r2SCAN predicts that Mg2Sc2Zr6C3N7 [Cmmm] has a shear modulus of 172 GPa and an elastic modulus of 411 GPa.

r2SCAN+U gives NaLaCo₂O₅ [No. 19] a shear modulus of 50 GPa and an elastic modulus of 132 GPa.

r2SCAN gives ordered MgTe₀.₂Se₀.₆S₀.₂ [No. 1] a shear modulus of 17 GPa and an elastic modulus of 47 GPa.

r2SCAN gives BiAl(BO₃)₂ [No. 148] a shear modulus of 81 GPa and an elastic modulus of 210 GPa.

r2SCAN gives LaPa₃N₄ [No. 65] a shear modulus of 94 GPa and an elastic modulus of 243 GPa.

r2SCAN gives Na2W4O13 [P-1] a shear modulus of 29 GPa and an elastic modulus of 76 GPa.

r2SCAN predicts that Ta₄W₃C₆ [No. 146] has a shear modulus of 206 GPa and an elastic modulus of 514 GPa.

r2SCAN+rVV10 gives BaNbBi [No. 139] a shear modulus of 15 GPa and an elastic modulus of 38 GPa.

r2SCAN gives CsPaAsP [No. 166] a shear modulus of 24 GPa and an elastic modulus of 60 GPa.

r2SCAN gives HfTi₄N₄ [No. 87] a shear modulus of 141 GPa and an elastic modulus of 355 GPa.

r2SCAN gives SrNb₃O₆ [No. 193] a shear modulus of 77 GPa and an elastic modulus of 193 GPa.

r2SCAN predicts that LiZrPtIn [F-43m] has a shear modulus of 70 GPa and an elastic modulus of 177 GPa.

r2SCAN+rVV10 gives ordered W₀.₅Mo₀.₅SeS [No. 187] a shear modulus of 31 GPa and an elastic modulus of 78 GPa.

r2SCAN+U predicts that Ca₈Cr₇VO₃₂ [No. 23] has a shear modulus of 29 GPa and an elastic modulus of 78 GPa.

r2SCAN predicts that ZrTc₄Ge₂ [No. 166] has a shear modulus of 34 GPa and an elastic modulus of 95 GPa.

r2SCAN+rVV10 gives Be(NO3)2 [I-42d] a shear modulus of 4 GPa and an elastic modulus of 10 GPa.